Calculated properties

Compound, System, Functional, Remark, Result
4H-SiC, "Li incorporated on the Si sublattice (LiSi), on the 2a site with 4 C neighbours at a mean 1.88 Å", r²SCAN with HSE06 band edges, an unsure finite-size correction; the host's gap may be too narrow, (2-/3-) charge transition level above the VBM 2.20 eV; (2-/3-) charge transition level below the CBM 0.94 eV
monoclinic (P21/c) ZrO2 with Ti on 6.25% of the cation sites, "clamped to the polar phase's (111) plane at +1% biaxial strain, in its own lowest orientation, one quasi-random Zr30Ti2O64 cell", DFT-r2SCAN, not checked against measurements, energy relative to the polar o-phase (Pca2_1) film 16.9 meV per formula unit
free pair of neutral calcium and cadmium atoms, "lowest electronic state found, relative to the separate atoms", scalar-relativistic LDA, not checked against measurements, potential energy of interaction with the atoms 1.2 Å apart 61.80 eV; potential energy of interaction with the atoms 1.3 Å apart 42.27 eV; potential energy of interaction with the atoms 1.4 Å apart 29.21 eV; potential energy of interaction with the atoms 1.5 Å apart 20.46 eV; potential energy of interaction with the atoms 1.6 Å apart 14.57 eV; potential energy of interaction with the atoms 1.8 Å apart 7.675 eV
pristine Co(0001), "reaction Hf(NMe2)4 → C8H23HfN4* + H* (by C-H scission; Hf(NMe2)4 = tetrakis(dimethylamido)hafnium) at a full inhibitor layer of ethanol (bound by EtOH → C2H5O* + ½ H2; 5.4 per nm²), 1.47 nm² cell", rev-vdW-DF2//r²SCAN+rVV10, "not checked against measurements; an unconfirmed saddle; the inhibitors move aside, over an unknown barrier", ΔE‡ relative to the separated reactants 1.28 eV; activation barrier from the adsorbed state 1.86 eV
amorphous oxide with a metal composition of In:Ga:Zn = 2:1:2, "O atom (bonded to 1 In, 1 Ga and 2 Zn; 2.85 Å from the defect) at an O vacancy holding one H (charge +1; as H on metal; the missing O was bonded to 1 In, 1 Ga and 1 Zn; nearest metals Ga at 1.6 Å, Zn at 2.0 Å, In at 2.4 Å, Zn at 3.5 Å and Zn at 3.7 Å)", DFT-r2SCAN, such values missed their lab check; a learned potential made the glass, ¹⁷O NMR quadrupolar coupling parameter C_Q -3.02 MHz; quadrupolar asymmetry parameter η_Q 0.19
a-SiO2 (4.1 OH/nm²), "band of the Si-O stretch of OH bonded to Si (mixed with the motion of the slab's own bonds; the lower in wavenumber of 2 such; one mode per cell) at the reacting site before the step O-H* + O-SiH3* → (O)2SiH2* + H2 (earlier: SiH3(NiPr2) binds at O-H and loses NiPr2 as HNiPr2), 1.5 nm² cell", DFT-PBEsol, "one small patch, and a learned potential made the glass", mean bond length ⟨r⟩ of the stretching bonds 1.641 angstrom
free pair of neutral cobalt and technetium atoms, "lowest electronic state found, head-on collision, by centre-of-mass energy", scalar-relativistic LDA, not checked against measurements, turning-point distance for a collision energy of 1 eV 1.514 angstrom; turning-point distance for a collision energy of 3 eV 1.464 angstrom; turning-point distance for a collision energy of 10 eV 1.353 angstrom; turning-point distance for a collision energy of 30 eV 1.203 angstrom; turning-point distance for a collision energy of 100 eV 0.997 angstrom; turning-point distance for a collision energy of 300 eV 0.797 angstrom
gas-phase reaction MoF2(OH)3 → MoF2(OH)2 + OH, -, a collision-limit estimate on r²SCAN-D4//PBE0-D3(BJ), not checked against measurements, log10 of the upper-bound first-order rate constant (s⁻¹) in the high-pressure limit at 200 °C -20.8; log10 of the upper-bound first-order rate constant (s⁻¹) in the high-pressure limit at 300 °C -13.9; log10 of the upper-bound first-order rate constant (s⁻¹) in the high-pressure limit at 400 °C -9.1